Crystal	Symmetry	Case	Method	Result
individual Si atom on the (110) surface of Cu	-	-	r2SCAN+rVV10	energy change on exchange with a surface atom 0.051 eV
Ta2AlC	P63/mmc, #194	rhenium interstitial (Re(i))	r²SCAN	magnetic moment of Re 0 μB; relaxation volume 13.7 Å³; shortest Re-Al distance 2.36 Å; shortest Re-Ta distance 2.65 Å